r2SCAN + SOC predicts that AlB2-type hafnium diboride [P6/mmm] (remark: The undoped crystal's own electrons and holes change the coefficient by 10 μV/K or more up to 10²¹ per cm³ at 300 K, up to 10²¹ at 600 K and up to 10²¹ at 900 K, and the second set's often at heavier doping and lower temperature too. Those values, of which some even have their sign reversed, hang on the overlap, and on giving electrons and holes the same relaxation time. r2SCAN can close a real gap. HSE06 gives these bands no gap) has an intrinsic a-axis conductivity per unit relaxation time (σa/τ) at T = 300 K of 450 ×10¹⁸ per Ω m s, an intrinsic a-axis conductivity per unit relaxation time (σa/τ) at T = 600 K of 450 ×10¹⁸ per Ω m s, an intrinsic a-axis conductivity per unit relaxation time (σa/τ) at T = 900 K of 440 ×10¹⁸ per Ω m s, a σcc/τ at zero doping and T = 300 K of 420 ×10¹⁸ per Ω m s, a σcc/τ at zero doping and T = 600 K of 410 ×10¹⁸ per Ω m s and a σcc/τ at zero doping and T = 900 K of 410 ×10¹⁸ per Ω m s.
r2SCAN+U predicts that tetragonal FeO6TaTi [P42nm] has a theoretical lowest direct bandgap of 2.45 eV and a bandgap calculated with spin–orbit coupling (SOC) of 2.42 eV.
r2SCAN predicts that monoclinic cesium lithium chromate [P21/c] has a static k value of 7.2.
r2SCAN gives orthorhombic LuO9Ta3 [Pnma] a √⟨u²⟩ per Cartesian component for Lu at 298 K of 0.067 Å, a √⟨u²⟩ per Cartesian component for Ta at 298 K of 0.054 Å and a √⟨u²⟩ per Cartesian component for O at 298 K of 0.074 Å.